{"formula": "Mg₂TeO₅", "sg": "C2/c", "case": "temperature: 300 K", "xc": "r²SCAN", "phonon frequency below which 50% of the heat is carried [cm⁻¹]": 82, "phonon frequency below which 90% of the heat is carried [cm⁻¹]": 219}
{"formula": "gold(I) sulfide", "sg": "Pn3̄m", "case": "temperature: 300 K", "xc": "r²SCAN", "phonon frequency below which 50% of the heat is carried [cm⁻¹]": 59, "phonon frequency below which 90% of the heat is carried [cm⁻¹]": 142}
{"formula": "perovskite SrHfS3", "sg": "Pnma", "case": "at 600 K", "xc": "r²SCAN", "phonon frequency below which 50% of the heat is carried [cm⁻¹]": 44, "phonon frequency below which 90% of the heat is carried [cm⁻¹]": 120}
{"formula": "SnCdSbP", "sg": "I2₁2₁2₁", "case": "temperature: 300 K", "xc": "r²SCAN+rVV10", "phonon frequency below which 50% of the heat is carried [cm⁻¹]": 26, "phonon frequency below which 90% of the heat is carried [cm⁻¹]": 70}
{"formula": "MgCuYSe₃", "sg": "P2₁/m", "case": "temperature: 300 K", "xc": "r²SCAN", "phonon frequency below which 50% of the heat is carried [cm⁻¹]": 36, "phonon frequency below which 90% of the heat is carried [cm⁻¹]": 143}
{"formula": "AlGa₇O₁₂", "sg": "P1̄", "case": "temperature: 300 K", "xc": "r²SCAN", "phonon frequency below which 50% of the heat is carried [cm⁻¹]": 71, "phonon frequency below which 90% of the heat is carried [cm⁻¹]": 145}
{"formula": "AlGa₃P₄", "sg": "I4̄2m", "case": "temperature: 300 K", "xc": "r²SCAN", "phonon frequency below which 50% of the heat is carried [cm⁻¹]": 55, "phonon frequency below which 90% of the heat is carried [cm⁻¹]": 106}
{"formula": "CrAlZnO₄", "sg": "Imma", "case": "temperature: 300 K", "xc": "r²SCAN+U", "phonon frequency below which 50% of the heat is carried [cm⁻¹]": 87, "phonon frequency below which 90% of the heat is carried [cm⁻¹]": 256}